With r2SCAN and r2SCAN+rVV10, we obtain for C₅H₉ErN₂O₈ [C222₁] a highest polar longitudinal optical phonon frequency of 3478 1/cm. With r²SCAN, we obtain for CuAl2-type Zr₂Ni a ħω_p of 3.1 eV, a root mean square electron velocity on the Fermi surface of 0.25 ×10⁶ m/s, a N(E_F) for both spins of 1.03 per eV per atom, an electron–phonon coupling constant λ of 0.77, a transport electron-phonon coupling constant of 0.77 and a λ_tr-weighted median phonon energy of 14 meV.